Simulation summary

We ran r2SCAN+rVV10 on NaCaAs (P4/nmm, No. 129) and found that its D$_{calc}$ is 2.58 g/cc and its atomisation energy per atom is 3.05 eV atom⁻¹.

When PoOI$_2$ (P2$_1$/m, No. 11) is calculated with r2SCAN+rVV10, the D$_{calc}$ is 6.26 g/cc, the formation energy ΔE$_{cp}$ relative to the most competing phases is 3 meV/atom and the atomisation energy per atom is 2.63 eV atom⁻¹.

We ran r2SCAN+rVV10 on Ba$_3$MgS$_3$Cl$_2$ (Pnma, No. 62) and found that its D$_{calc}$ is 3.94 g/cc, its formation energy ΔE$_{cp}$ relative to the most competing phases is 79 meV/atom and its atomisation energy per atom is 4.66 eV atom⁻¹.

When Tl$_2$CuAlS$_3$ (Cm, No. 8) is calculated with r2SCAN+rVV10, the D$_{calc}$ is 5.91 g/cc, the formation energy ΔE$_{cp}$ relative to the most competing phases is 70 meV/atom and the atomisation energy per atom is 3.80 eV atom⁻¹.